First-principles data

Within PET-OMat-S (machine-learned potential), NbRhPtPd [P4mm] is found to have a V/N of 15.7 Å3/atom.
Hf$_2$ZrSiO$_8$ [P-42m] was studied in r2SCAN, where its V/N equals 10.4 Å3/atom.